Computed values

Formula & System & Method & Remark & Result \\
\hline
reaction Sc(CH3NC(CH3)NCH2)(Me-amd)2* → Sc(Me-amd)2* + CH3NC(CH3)NCH2* on Sc/Si-terminated ScSi(010) (axes c < a < b) & Me-amd: N,N'-dimethylacetamidinate & rev-vdW-DF2 & this method puts whole depositions too far uphill; the program warned about an electronic state & energy of reaction with all species adsorbed separately -0.38 eV \\
α-cristobalite SiO2(101) with 4.9 Q³ silanols/nm² & C atom (in C7H10HfN; bonded to H, 2 C and Hf; one of 5 alike) of the adsorbed product of the step O-Hf(C5H5)(NMe2)2* → O-Hf(C5H5)(NMeCH2)* + HNMe2 (earlier: HfCp(NMe2)3 binds at O-H and loses NMe2 as HNMe2), coverage 0.61 per nm² & r²SCAN on r²SCAN+rVV10 geometries & the product may have lower forms & Bader effective charge of carbon in the ground state -0.12 e; net Bader charge of the core-ionized carbon atom, core-hole charge included -1.27 e; ΔN_Bader of the adsorbate (core-hole state minus ground state, overestimates charge transfer) 0.12; range (max − min) of C 1s shifts over like atoms in the initial-state approximation 0.20 eV \\
amorphous In-Ga mixed oxide with a molar In-to-Ga ratio of 1:2 & O atom (neighbours Ga at 1.86 Å (which has 4 O), Ga at 1.93 Å (5 O), Ga at 1.95 Å (3 O); 4.97 Å from the defect) at an O vacancy (charge +1; the missing O was bonded to 1 In and 2 Ga; nearest metals Ga at 1.7 Å, In at 1.9 Å, Ga at 2.3 Å, In at 2.7 Å and Ga at 3.5 Å) & DFT (r2SCAN) & a learned potential made the glass; this form is never the stable one in HSE06 & integrated s spin density within the atom's PAW sphere 0.007 electrons; p-orbital spin population in the atom's PAW sphere 0.053 electrons \\
clean (100)-oriented TiN surface & dicarbonyl(cyclopentadienyl)cobalt adsorbed, 1.16 nm² cell & optB88-vdW//r²SCAN+rVV10 & not checked against measurements; the adsorbed molecule has a nearly broken bond & E_ads of the molecule (negative = bound) -2.08 eV \\
amorphous In-Ga mixed oxide with a molar In-to-Ga ratio of 1:1 & Ga atom (bonded to 4 O at 1.81 to 1.88 Å), defect-free, quenched sample 4 & DFT (r2SCAN) & such values missed their lab check; a learned potential made the glass & ⁷¹Ga quadrupolar coupling constant C_Q 22.8 MHz; quadrupole asymmetry parameter η 0.53 \\
(10-10) slab in vacuum with 3 cation layers cleaved from bulk wurtzite AlN (space group P6_3mc) & bare & HSE06 on r²SCAN+rVV10 geometries & not checked against measurements; it may have no barrier to the lower form; only metastable; the k-mesh can miss a band edge & E_vac − E_VBM averaged over both surfaces 6.37 eV; E_vac − E_CBM averaged over both faces 2.54 eV; calculated VBM–CBM gap (counting any surface states) 3.81 eV \\
gas-phase reaction MoOCl3 + SiH4 → Mo(O)HCl2 + SiH3Cl & - & ωB97M-V//PBE0-D3(BJ) & not checked against measurements & one-step activation enthalpy at 298 K relative to the separated reactants 50.2 kJ mol⁻¹; one-step free-energy barrier at T = 298 K and p = 1 bar, measured from the isolated reactants 96 kJ mol⁻¹; one-step free-energy barrier at T = 500 K and p = 1 bar, measured from the isolated reactants 127 kJ mol⁻¹; one-step free-energy barrier at T = 700 K and p = 1 bar, measured from the isolated reactants 158 kJ mol⁻¹ \\
gaseous NiF & name: nickel monofluoride & ωB97M-V//ωB97X-D3(BJ) & a ground state's spin is unsure; an electronic state is unsure & proportion of Ni 4s character in the extra electron's orbital in the optimised anion structure 72 %; proportion of F 2p character in the extra electron's orbital in the optimised anion structure 6 %; residual weight of the relaxed anion's extra-electron orbital after projecting out the occupied free-atom shells 16 %; excess-electron orbital RMS radius (optimised anion) 2.0 angstrom \\